Sr2MnWO6 (space group P2_1/c, #14)
functional: LC-ωPBE
remark: not the ground state; doubtful
calculated energy band gap: 7.79 eV

LiLuNiPb (space group F-43m, #216), (001)-plane biaxial strain: +1%
functional: rev-vdW-DF2
calculated energy band gap: 0.24 eV

NbW5Mo (space group Fmm2, #42), (001)-plane biaxial strain: +2.25%
functional: DFT-r2SCAN
calculated energy band gap: 0.00 eV

TiTa2CrN4 (space group R3m)
functional: PBEsol+DMFT
calculated energy band gap: 0.00 eV

C6H6In2F2Se4 (space group P-1, #2), pressurized to 1 GPa
functional: r2SCAN+D4
calculated energy band gap: 3.00 eV

Cu4CoAl5 (space group P4/mmm, #123)
functional: DFT-PBEsol
calculated energy band gap: 0.00 eV

palmierite-type Ba3Nb2O8 (space group R-3m, #166)
functional: mTASK
calculated energy band gap: 6.31 eV

epsilon-triiron nitride, AFM ↑↓↑↓
functional: DFT-HSE06
calculated energy band gap: 0.00 eV

Ta3SiC (space group Cmcm, #63)
functional: HISS
calculated energy band gap: 0.00 eV

SbSeO (space group I4/mmm, #139)
functional: DFT-HSE06
calculated energy band gap: 0.55 eV

VS2H (space group R3m, #160), under uniaxial strain of +3% in the [1-100] direction
functional: rVV10
calculated energy band gap: 0.74 eV

SrPtGa2Si (space group I4mm), at 7.5 GPa
functional: HLE17
calculated energy band gap: 0.00 eV

Ga4P2AsSb (space group P3m1, #156), (0001)-plane biaxial strain: +3%
functional: DFT-PBEsol
calculated energy band gap: 0.00 eV

Fe3Cu (space group Pm-3m, #221)
functional: WC
calculated energy band gap: 0.00 eV

C7H7NO3S (space group P-1, #2), pressurized to 6 GPa
functional: evGW0@r2SCAN
calculated energy band gap: 4.00 eV

C18H8N4O2 (space group C2/m, #12), pressurized to 2 GPa
functional: HSE06+D3
calculated energy band gap: 2.67 eV